V₂CrO₄ (I4₁/a, #88) by r2SCAN+U → electrons per atom (filled shells, Cr 3d) 4.4, band centre from the valence band top (filled shells, Cr 3d) -1.76 eV, electrons per atom (filled shells, V 3d) 3.2, band centre from the valence band top (filled shells, V 3d) -2.99 eV, electrons per atom (filled shells, O 2p) 5.0, band centre from the valence band top (filled shells, O 2p) -5.20 eV
PaWO4 (I-4m2) by r2SCAN+U shifted to the HSE06 gap → refractive index at 589 nm (across c) 2.49, refractive index at 589 nm (along c) 2.84
C₈H₈I₂ (P2₁/c, #14) by r2SCAN+rVV10 → mean electron effective mass 0.68 m_e
Na₂Mg(SeO₄)₂·2H₂O (P-1, #2) by r²SCAN → elastic constant (C24) 4.1 GPa, elastic constant (C25) 1.6 GPa, elastic constant (C26) 7.0 GPa, elastic constant (C34) 10.1 GPa, elastic constant (C35) -1.8 GPa, elastic constant (C36) -2.6 GPa
Ga₂Sc₆CO (P4/mmm, #123) by r²SCAN (remark: metallic, and in good metals electrons carry most of the heat) → bulk over shear modulus 1.26, longitudinal sound speed 7.26 km/s, transverse sound speed 4.51 km/s, mean sound speed 4.97 km/s, Debye temperature 575 K, minimum lattice thermal conductivity 1.4 W/(m K)
Pt₃Sr (R-3m, #166) by r²SCAN → interband ε2 (3 eV) 10, interband ε2 (5 eV) 5.3
GaAl14Ge (Amm2) by r²SCAN → volume 16.1 Å³/atom
PbMgRa (P4/nmm, #129) by HSE → calculated band gap 0.00 eV